r2SCAN+rVV10 run on SbCH3Cl2 (P21/m) finished: formation energy = -0.5 eV/atom
r2SCAN+rVV10 run on indium gallium selenide InGaSe3 (Cc) finished: net magnetic moment = 0.0 μB/atom
r2SCAN run on intermetallic Pt3Bi (Pm-3m) finished: formation energy = 0.1 eV/atom
r2SCAN+U run on thallium copper manganese chloride Tl2CuMnCl6 (Cmcm) finished: formation energy = -1.2 eV/atom
r2SCAN+rVV10 run on potassium iron fluoride KFe2F6 (P-31m) finished: net magnetic moment = 1.0 μB/atom
PBE run on CrAsSe (P213) finished: formation energy = -0.3 eV/atom
PBEsol run on intermetallic CoIr2Zn (P-6m2) finished: calculated band gap = 0.0 eV
the Bethe-Salpeter equation (on r2SCAN's bands) run on PbCdOCl2 (C2/m), gap: HSE06 finished: binding energy of the lowest singlet exciton by the Bethe-Salpeter equation = 0.519 eV, height of the first bright exciton above the lowest singlet = 363 meV, height of the lowest singlet exciton above the lowest triplet = 228.6 meV
PBE run on lanthanum cobalt silicide LaCoSi (P213) finished: density = 6.27 g/cm³, energy above competing phases = 36 meV/atom, cohesive energy = 5.25 eV/atom, states at Fermi level = 0.42 per eV per atom
PBE run on copper iron sulfide Cu3FeS8 (R-3) finished: net magnetic moment = 0.0 μB/atom
r2SCAN+rVV10 run on Li4Sr3Ge2N6 (C2/m) finished: density = 4.43 g/cm³, energy above competing phases = 36 meV/atom, cohesive energy = 4.03 eV/atom
r2SCAN+rVV10 run on Mo5Te7Se3 (Cm) finished: formation energy = -0.4 eV/atom
r2SCAN run on cesium lanthanum sulfide Cs2La9S9 (I4/mmm) finished: volume = 31 Å³/atom
PBEsol+U+V (U and V by linear response) run on low-temperature orthorhombic La2NiO4, element: Ni finished: largest moment of an atom by PBEsol+U+V = 1.64 μB
r2SCAN+rVV10 run on TlNb2O4N (P21/m) finished: bulk modulus = 71 GPa
r2SCAN+U run on lithium manganese chloride LiMnCl4 (Fdd2) finished: largest atomic moment = 3.77 μB, magnetisation = 0.36 T, lead of parallel spins over the best other order = 5 meV per magnetic atom
r2SCAN run on Y3Sn (I-4) finished: formation energy = -0.5 eV/atom
r2SCAN run on BN (boron nitride) (F-43m) finished: density = 3.50 g/cm³, energy above competing phases = 59 meV/atom, cohesive energy = 6.81 eV/atom; vs lab value: density = 3.43 g/cm³ (c-BN, diamond-like), cohesive energy = 6.7 eV per atom (zincblende)
r2SCAN run on TlAtF6 (R-3) finished: net magnetic moment = 0.0 μB/atom
r2SCAN+rVV10 run on Ca(HSO4)2·H2O (C2) finished: calculated least direct gap = 6.85 eV
r2SCAN run on Mn2Fe2SiP (Pm) finished: formation energy = -0.5 eV/atom
r2SCAN run on intermetallic K3TiPt4 (I-43m) finished: density = 7.58 g/cm³, cohesive energy = 3.58 eV/atom, states at Fermi level = 0.95 per eV per atom
r2SCAN+rVV10 run on kesterite Ag2ZnSnTe4 finished: volume = 32 Å³/atom
r2SCAN run on intermetallic LuThPt2 (P21/m) finished: density = 14.62 g/cm³, energy above competing phases = -18 meV/atom, cohesive energy = 6.77 eV/atom, states at Fermi level = 0.50 per eV per atom